First-principles data

formula & symmetry & system & method & hole mass (harmonic mean over directions) [m_e] & energy relative to the unstrained cell [meV/atom] & uniaxial stress, positive in tension [GPa] \\
\hline
AgAlSiTe$_{4}$ & I$\bar{4}$, no. 82 & +2.4% [001] uniaxial strain & SCAN+rVV10 & 0.290 & 1.741 & 0.812 \\